DFT results

## zincite (zinc(II) oxide), (v_O–S_O) defect complex, charge +1, spin 1/2, about Cs symmetry, nucleus: Zn with 3 O at 1.93 to 1.94 Å, 3.07 Å from the atom with the most spin, mean of 2 alike
DD-PBE0 on HSE06 geometries results
remark: this charge is never the stable one
CQ(⁶⁷Zn): 41.6 MHz
net unpaired spin inside the atomic Voronoi polyhedron: 0.168 electrons